Simulation summary

non-crystalline SiO2 carrying 4.1 fluorine atoms per nm² of surface, C atom (bonded to 2 H and 2 C; C-C 1.52 to 1.53 Å) of intact adsorbed BuPO3H2, adsorbate coverage of 0.69 per nm²
functional: PBEsol ΔSCF on r2SCAN+rVV10 geometries
remark: its lab check passed, but had no case like this; one small patch, and a learned potential made the glass; the surface is metastable, as it has a lower form
C 1s binding energy (referenced to the vacuum level of the adsorbate-free surface, calibrated to one measured line): 291.24 eV

isolated slab with 6 metal-atom layers built from bulk ferroelectric Pca21 Hf0.5Zr0.5O2 in the (100) orientation, c the polar axis, planes alternately Hf and Zr, 1×2 in-plane supercell, bare, 2 Hf replaced by Sc and 1 missing O per 51 Å² cell, dopants in the middle layers
functional: r2SCAN+rVV10
remark: not checked against measurements; the doped film is only metastable; includes a rearrangement of a face; its sign can depend on which middle layer the dopants took
dopant-induced change in the vacuum energy difference across the slab (surface with higher E_vac before doping minus the opposite surface): -0.25 eV

HfO4Zr (Pc, No. 7), O_i–Si_Hf complex, polar orthorhombic phase, Hf and Zr in alternate (001) planes, charge -1, spin 1/2, about C1 symmetry, nucleus: Zr with 8 O at 2.10 to 2.39 Å, 2.14 Å from the atom with the most spin
functional: DD-PBE0 on HSE06 geometries
remark: this charge is never the stable one; the isotropic part lacks core polarization
⁹¹Zr dipolar hyperfine term T (A∥ = a_iso + 2T): -0.42 MHz

amorphous indium gallium zinc oxide with an atomic ratio of In:Ga:Zn = 1:1:2, In atom (bonded to 5 O; to 6 O without the defect; 4.00 Å from the defect) at an O vacancy (charge +2; the missing O was bonded to 1 Ga and 2 Zn; nearest metals Zn at 2.4 Å, Zn at 2.5 Å, Ga at 3.0 Å, Zn at 3.1 Å and Ga at 3.3 Å)
functional: r²SCAN
remark: not checked against measurements; a learned potential made the glass; without the cell's charged background, about 0.2 eV higher per unit of positive charge; with the core hole its sign may differ
In 1s binding energy shift without final-state effects, relative to the In average in the defect-free film: -0.25 eV
initial-state In 1s core-level binding energy shift relative to the same atom in the defect-free structure: -0.06 eV

a-In-Zn-O (cation ratio In:Zn = 1:2), O atom (bonded to 2 In and 2 Zn at 1.94 to 2.24 Å), no defects, quench #5
functional: r²SCAN
remark: such values missed their lab check; a learned potential made the glass
electric quadrupole coupling constant C_Q of the O-17 nucleus: 1.78 MHz
EFG tensor asymmetry: 0.67

antimonselite (Sb2Se3), Mo_i, chemical potentials referenced to the elemental phases
functional: HSE06
remark: a lower state may be missing; a hybrid suits this metal reservoir poorly; not checked against measurements
formation energy (charge -4, Fermi level at VBM): 6.31 eV

a-In-Ga-O (cation ratio In:Ga = 1:1), Ga atom (bonded to 5 O; to 4 O without the defect; 2.47 Å from the defect) at interstitial H (charge -1; as a hydroxyl; nearest metals In at 2.4 Å, Ga at 2.4 Å, Ga at 2.5 Å, Ga at 2.8 Å and Ga at 3.1 Å)
functional: LAK on r2SCAN geometries
remark: such values missed their lab check; a learned potential made the glass; it may ionize in a larger cell; metals trap two of the electrons, and in HSE06 such forms are almost never as stable as charge +1
⁷¹Ga NMR quadrupolar coupling parameter C_Q: -13.2 MHz

AlF3, Al primary knock-on atom (PKA), 176-atom α-AlF3 supercell at 0 K, 6-fold F-coordinated recoil atom, v ∥ [-0.73 1 -0.27 0.68], 43° to the nearest bond, b = 0.8 Å for the F atom 3.6 Å ahead
functional: r2SCAN molecular dynamics
greatest distance of the primary recoil atom from its original site for an initial kinetic energy of 29.7 eV: 3.62 Å

SeZn, Cr_Zn, N↑ − N↓ equivalent to 3 μB at q = +1 and 4 μB at q = 0
functional: HSE06 + one-dimensional multiphonon theory
remark: from an extrapolated curve; such values missed their lab check badly, and real capture can be far faster
hole trapping cross-section at 300 K, direct multiphonon mechanism, trap charge 0 before capture: 1.4e-14 cm²
hole trapping cross-section at 150 K, direct multiphonon mechanism, trap charge 0 before capture: 1.7e-14 cm²
hole trapping cross-section at 450 K, direct multiphonon mechanism, trap charge 0 before capture: 1.1e-14 cm²
direct multiphonon rate coefficient for hole capture at T = 300 K into the defect with initial charge q = 0: 1.7e-07 cm³/s
thermal activation energy of σp near 300 K, hole capture by the defect in charge state 0: -0.01 eV

the reaction (CH3)2NNH2* → N(CH3)2* + NH2* on Rh(111) precovered with 6.0 Cl per nm², 1.01 nm² cell
functional: rev-vdW-DF2
remark: this method missed its lab check on clean surfaces' barriers; the layer rearranges into a higher form than its reference, and a lower one may exist
energy barrier for the surface reaction from the adsorbed initial state: 0.78 eV
ΔΔE_TS (covered − clean, each vs. gas phase): 0.58 eV

insertion channel of the gas-phase SiF2 + RuOF4 reaction leading to RuO(SiF3)F3
functional: transition-state theory with Eckart tunneling on r2SCAN-D4//ωB97X-D3(BJ) (ωB97X-V for some structures)
remark: the same calculation in ωB97M-V missed its lab check on rates; overstated, as the saddle lies below the reactants; may be far slower at low pressure
log₁₀ of the second-order rate constant (cm³ molecule⁻¹ s⁻¹) in the infinite-pressure limit at 100 °C: -12.4
log₁₀ of the second-order rate constant (cm³ molecule⁻¹ s⁻¹) in the infinite-pressure limit at 200 °C: -12.8
log₁₀ of the second-order rate constant (cm³ molecule⁻¹ s⁻¹) in the infinite-pressure limit at 300 °C: -13.0
log₁₀ of the second-order rate constant (cm³ molecule⁻¹ s⁻¹) in the infinite-pressure limit at 400 °C: -13.1

intermediate minimum on the potential energy surface for the gas-phase ligand exchange ReCl5 + BH3 → ReHCl4 + BH2Cl, triplet electronic state, with both the bonds the reaction breaks and those it forms
functional: ωB97X-D3(BJ)
separation of the boron and chlorine atoms between which the reaction forms a bond: 1.92 Å
Mayer bond order (MBO) of the B–Cl bond created during the reaction: 0.81

aq. Br2 oxidation of In(OH)2(H2O)-SbH2 (In-Sb bond, InSb cluster model), microsolvated by 3 additional H2O, c(etchant) = 1 mol/L, oxidation in multiple steps
functional: r2SCAN-D4/SMD//B3LYP-D4
remark: this method missed its lab check; the metal has fewer neighbors than in many solids, so may react far more easily than its film; the metal may hold too few waters; ωB97M-V's barriers on metals are below measured ones
Δ‡G at 25 °C (greatest increase from the reactants or any preceding local minimum): 30.5 kJ mol⁻¹
decadic logarithm of the Eyring–Polanyi rate per bond in s⁻¹ at 25 °C with etchant at 1 mol dm⁻³: 7.5

amorphous In-Ga-Zn oxide (In:Ga:Zn = 2:3:1), O atom (bonded to 2 In and 1 Ga; 1.91 Å from the defect) at interstitial H (charge -1; as a hydroxyl; nearest metals Ga at 2.5 Å, In at 2.6 Å, In at 2.7 Å, In at 3.0 Å and In at 3.2 Å)
functional: HSE06 on r2SCAN geometries
remark: such values missed their lab check; a learned potential made the glass; it may ionize in a larger cell; metals trap two of the electrons, and in HSE06 such forms are almost never as stable as charge +1
electric quadrupole coupling constant C_Q of the O-17 nucleus: 3.70 MHz

a-In-Zn-O (cation ratio In:Zn = 2:1), O atom (bonded to 4 In; 3.95 Å from the defect) at an O vacancy (charge 0; the missing O was bonded to 2 In and 1 Zn; nearest metals In at 1.5 Å, In at 1.9 Å, Zn at 2.1 Å, Zn at 3.6 Å and In at 3.6 Å)
functional: HSE06 on r2SCAN geometries
remark: such values missed their lab check; a learned potential made the glass; includes a lasting rearrangement of the glass
electric quadrupole coupling constant C_Q of the O-17 nucleus: 2.65 MHz

Ga2O3 with an amorphous structure, Ga atom (neighbours O at 1.85, 1.92, 1.92, 1.97 and 2.22 Å; nearest metal Ga at 2.95 Å; 3.56 Å from the defect) at an O vacancy (charge +2; the missing O was bonded to 3 Ga; nearest metals Ga at 1.6 Å, Ga at 2.1 Å, Ga at 2.2 Å, Ga at 3.1 Å and Ga at 3.3 Å)
functional: LAK ΔSCF on r2SCAN geometries
remark: not checked against measurements; a learned potential made the glass; includes a lasting rearrangement of the glass; without the cell's charged background, about 0.2 eV higher per unit of positive charge
Ga 2p core-level shift (CLS) from the mean Ga binding energy in the pristine film: 0.31 eV